First-principles data

SiO2 on fully strained Si0.75Ge0.25(110) (a∥ = a_Si), Si dangling bond (backed by three Si, a centre of the Pb family) near the interface, 0.9 Å into the Si0.75Ge0.25 from interface 1, total charge -1, reaction: Si-H + H in a bond of the channel → bare Si + H2 / HISS (remark: one path at one site in one model; the bonds that change differ from those named; the same calculation in HSE06 missed its lab check) / ETS − EIS: 0.91 eV / barrier height for the reverse reaction: 1.03 eV / energy of the final state relative to the initial state: -0.12 eV
Ir(210) surface (Fm-3m, cubic), 15.5 Å slab, relaxed in the 1×1 cell, cut between atomic planes 0.86 Å apart, for the Ir atom 0.74 Å below the outermost atom / DFT (r2SCAN) / z − z_bulk (z along the outward surface normal): -0.05 Å / lateral displacement relative to the bulk-terminated position: 0.01 Å / partial charge from Bader analysis: -0.04 e / nearest-neighbor Ir-Ir distance: 2.678 Å
Cl in-diffusion at Al-terminated Al3Ti(110), 1.4 Cl atoms/nm², from its most stable site on the surface to that 2.15 to 5 Å deep / RPBE + harmonic transition-state theory on rescaled rev-vdW-DF2 geometries and vibrations (remark: not checked against measurements; the saddle leads to a state with a displaced host atom) / log₁₀(k/s⁻¹) at 200 °C: -50.1 / log₁₀(k/s⁻¹) at 300 °C: -39.4 / log₁₀(k/s⁻¹) at 400 °C: -31.8
Ca/Zr co-substituted wurtzite GaN with cation-site fractions of 16.7% Ca and 16.7% Zr, (0001) film at +2% biaxial strain, one quasi-random Ga32Ca8Zr8N48 cell, lowest unconstrained path found for polarization reversal in 48 formula units / r²SCAN+rVV10 / volume per cation at the transition state: 26.53 Å³ / c/a at the transition state: 1.528 / calculated Eg (at the transition state): 1.55 eV
OH-bearing amorphous SiO2 in reconstructed form, with HCl added at 2.8 per nm², recoil ejection of Cl from the surface, kick along the outward normal to the Cl atom, which has no covalent bonds to the surface and lies 0.25 Å below the highest atom, 1.45 nm² cell at 0 K / r²SCAN molecular dynamics (remark: not checked against measurements; it's an ion on the surface but leaves neutral, so this includes moving an electron; may be off, as the trajectory didn't conserve energy well; a learned potential made the glass) / threshold recoil energy at which the Cl leaves as HCl: 1.88 eV
clean Pt(111) surface, Si atom (in Cl3Si; bonded to 3 Cl, and to Pt of the surface) of the adsorbed product of the step SiCl4 → SiCl3* + Cl*, coverage 0.94 per nm² / RPBE ΔSCF on r²SCAN+rVV10 geometries (remark: not checked against measurements; the program warned about the relaxation's electronic state; the product may have lower forms) / shift in Si 2p3/2 core ionisation energy (binding energy plus adsorbate-free surface work function) relative to silicon attached to 4 Cl in SiCl4 gas: -3.04 eV
amorphous indium-zinc oxide (1:2 In:Zn), O atom (neighbours Zn at 1.83 Å (which has 3 O), Zn at 2.07 Å (4 O), Zn at 2.08 Å (4 O), Zn at 2.09 Å (4 O); 2.38 Å from the defect) at an O vacancy (charge +2; the missing O was bonded to 1 In and 3 Zn; nearest metals Zn at 2.1 Å, Zn at 2.3 Å, In at 2.6 Å, Zn at 2.9 Å and Zn at 2.9 Å) / LAK on r²SCAN geometries (remark: such values missed their lab check; a learned potential made the glass) / nuclear quadrupole coupling constant C_Q of ¹⁷O: 3.96 MHz / electric field gradient asymmetry parameter: 0.37
SiH2Cl adsorbed on Si-terminated CoSi2(111) precovered with 1.3 iPr-amd per nm², 1.49 nm² cell, iPr-amd: N,N'-diisopropylacetamidinate / optB88-vdW//rev-vdW-DF2 (remark: the same calculation in rev-vdW-DF2 missed its lab check on clean surfaces; the clean surface's cell may differ in width) / coverage-induced change in adsorption energy from the clean surface (positive if weaker): 0.01 eV
amorphous In-Zn oxide (In:Zn = 1:3), Zn atom (bonded to 4 O; 3.32 Å from the defect) at interstitial H (charge +1; as a hydroxyl; nearest metals Zn at 2.4 Å, Zn at 2.5 Å, Zn at 2.7 Å, In at 2.8 Å and Zn at 3.0 Å) / HSE06 on r²SCAN geometries (remark: such values missed their lab check; a learned potential made the glass) / C_Q (e²qQ/h) of ⁶⁷Zn: -12.2 MHz
a free-standing (101) film of 6 cation layers cut from tetragonal (P42/nmc) HfO2, indexed on a 3.6 × 3.6 × 5.2 Å cell, with 2 H2O taken up on each face, doped with 2 Gd for Hf and 1 O vacancy per 45 Å² cell, dopants in the outermost cation layer at the face with the lower vacuum level before doping / r²SCAN on r²SCAN+rVV10 geometries (remark: not checked against measurements; includes the doped film's leaving its phase) / solution energy relative to bixbyite Gd2O3 and monoclinic HfO2: -0.849 eV per Gd
amorphous indium gallium zinc oxide with an atomic ratio of In:Ga:Zn = 1:4:1, O atom (bonded to 2 Ga and 1 Zn; 2.50 Å from the defect) at an O vacancy holding one H (charge -1; as H on metal; the missing O was bonded to 2 Ga and 1 Zn; nearest metals Ga at 1.5 Å, Ga at 1.5 Å, Zn at 2.1 Å, Zn at 3.5 Å and Zn at 3.6 Å) / LAK on r²SCAN geometries (remark: such values missed their lab check; a learned potential made the glass; metals trap two of the electrons, and in HSE06 such forms are almost never as stable as charge +1) / nuclear quadrupole coupling constant C_Q of ¹⁷O: 5.18 MHz
GaSe-type GaTe in a parallel bilayer, interlayer slip from the AbbA BccB to the AbbA CaaC stacking, sites lettered from the bottom, anions in capitals / r²SCAN+rVV10 (remark: this method missed its lab check) / Frenkel–Kontorova soliton width for a shear wall: 4.35 nm
amorphous InGaZnO4 with a surface OH density of 6.9 nm⁻², reaction O-H* + Sn(OMe)4 → O-Sn(OMe)3* + MeOH (first ligand exchange), 1.16 nm² cell / transition-state theory on RPBE//r²SCAN+rVV10 (remark: r2SCAN+rVV10 missed its lab check on barriers; one patch of a glass that a learned potential made) / common logarithm of the rate coefficient in s⁻¹ for reaction from the adsorbed state at T = 100 °C: 3.6 / common logarithm of the rate coefficient in s⁻¹ for reaction from the adsorbed state at T = 200 °C: 5.2 / common logarithm of the rate coefficient in s⁻¹ for reaction from the adsorbed state at T = 300 °C: 6.2 / common logarithm of the rate coefficient in s⁻¹ for reaction from the adsorbed state at T = 400 °C: 6.9
regular near-interface Zr-O bond for (100)-oriented orthorhombic Hf0.5Zr0.5O2 on amorphous SiO2, 0.6 Å into the orthorhombic Hf0.5Zr0.5O2 from interface 1, total charge 0, reaction: Zr-O + H2 → Zr-H + H-O / HSE06 + transition-state theory with a kT/h prefactor (remark: one path at one site in one model; not checked against measurements) / decadic logarithm of the forward rate constant in 1/s, corrected for zero-point energy, at 125 °C: -7.5 / decadic logarithm of the forward rate constant in 1/s, corrected for zero-point energy, at 400 °C: 1.0 / base-10 logarithm of the reverse rate constant (s⁻¹) including zero-point energy at 125 °C: 3.1 / base-10 logarithm of the reverse rate constant (s⁻¹) including zero-point energy at 400 °C: 7.3
bare β-Ga2O3(010), ordered monolayer of C6H6O (R-OH → RO* + H*, R = phenyl, H* on a surface anion), 2.91 molecules per nm², 2 per cell / optB88-vdW on rev-vdW-DF2 geometries (remark: not checked against measurements; the uncoated surface has a lower, rebuilt form) / average reaction energy per adsorbate (uncoated surface and gas as reference, negative = favourable): -2.43 eV
wurtzite AlN, Li at the Al position (Li_Al), charge 0, spin 1, about Cs symmetry, nucleus: Al with 4 N at 1.87 to 1.89 Å, 1.89 Å from the atom with the most spin / hybrid DFT (HSE06) / aluminum-27 nuclear quadrupole coupling eQV_zz/h: 3.96 MHz / asymmetry parameter η: 0.21 / N↑ − N↓ in the atom's Voronoi cell: -0.001 electrons / integrated s spin density inside the atomic PAW sphere: -0.003 electrons / site-projected net spin of p character (PAW sphere): -0.005 electrons / atomic d spin population ρd (PAW sphere): 0.004 electrons